## Ti3Si2 (P4/mbm), elements: metals
DFT-r2SCAN results
E_form of the lowest-energy stoichiometric antisite pair: 3.71 eV